Computed values

formula; space group; case; theory; result
hollandite-type KAlTi3O8; Cm; -; r²SCAN; "volumetric mass density 3.83 g/cm³; energy above the convex hull of competing phases 24 meV atom⁻¹; cohesion energy 6.37 eV atom⁻¹"
U2Rh3Ge5; Cmc2_1; -; r²SCAN; "volumetric mass density 10.72 g/cm³; energy above the convex hull of competing phases 25 meV atom⁻¹; cohesion energy 5.27 eV atom⁻¹; density of states at the Fermi energy 0.43 per eV per atom"
K3Na2AuP2; P6_3/mmc; -; r2SCAN+rVV10; "volumetric mass density 3.11 g/cm³; energy above the convex hull of competing phases 18 meV atom⁻¹; cohesion energy 2.49 eV atom⁻¹"
MnGa2F6; Imma; -; r2SCAN+U; "volumetric mass density 3.55 g/cm³; energy above the convex hull of competing phases 97 meV atom⁻¹"
Ti8NiZn3; P4/mmm; -; r²SCAN; "volumetric mass density 5.63 g/cm³; energy above the convex hull of competing phases 1 meV atom⁻¹; cohesion energy 4.09 eV atom⁻¹; density of states at the Fermi energy 0.84 per eV per atom"
Sc4SnTe3; I4/mmm; -; r2SCAN+rVV10; "volumetric mass density 5.61 g/cm³; energy above the convex hull of competing phases 39 meV atom⁻¹; cohesion energy 4.67 eV atom⁻¹; density of states at the Fermi energy 0.50 per eV per atom"
CaAs2O6; P-31m; -; r2SCAN+rVV10; "volumetric mass density 4.64 g/cm³; energy above the convex hull of competing phases -84 meV atom⁻¹; cohesion energy 4.82 eV atom⁻¹"
UCo3Si2; C2/m; -; GGA-PBEsol; "volumetric mass density 9.95 g/cm³; energy above the convex hull of competing phases 50 meV atom⁻¹; density of states at the Fermi energy 0.75 per eV per atom"
Ce2Mn3Cu9As7; P-6; -; r²SCAN; "volumetric mass density 7.55 g/cm³; energy above the convex hull of competing phases 26 meV atom⁻¹; cohesion energy 3.93 eV atom⁻¹; density of states at the Fermi energy 0.06 per eV per atom"
Bi3GaS6; Cmc2_1; -; r²SCAN; "volumetric mass density 5.94 g/cm³; energy above the convex hull of competing phases 33 meV atom⁻¹; cohesion energy 3.23 eV atom⁻¹"
ordered InAs0.25P0.75; P-43m; -; r²SCAN; "volumetric mass density 4.93 g/cm³; energy above the convex hull of competing phases 4 meV atom⁻¹; cohesion energy 3.20 eV atom⁻¹"
YGa11Al4P16; I-42m; spin polarization neglected; r2SCANh; volumetric mass density 3.63 g/cm³
Y2Ge5; Pmmn; -; r²SCAN; "volumetric mass density 6.10 g/cm³; energy above the convex hull of competing phases 38 meV atom⁻¹; cohesion energy 4.50 eV atom⁻¹; density of states at the Fermi energy 0.33 per eV per atom"
Li2Mn4N3; P2_1/c; -; r²SCAN; "volumetric mass density 4.71 g/cm³; energy above the convex hull of competing phases 39 meV atom⁻¹; cohesion energy 3.91 eV atom⁻¹; density of states at the Fermi energy 0.28 per eV per atom"
TaMoB3; Cmcm; -; r²SCAN; "volumetric mass density 10.69 g/cm³; energy above the convex hull of competing phases 16 meV atom⁻¹; cohesion energy 7.07 eV atom⁻¹; density of states at the Fermi energy 0.28 per eV per atom"
ZrAsTe; Immm; -; r²SCAN; "volumetric mass density 6.74 g/cm³; energy above the convex hull of competing phases -4 meV atom⁻¹; cohesion energy 4.63 eV atom⁻¹; density of states at the Fermi energy 0.12 per eV per atom"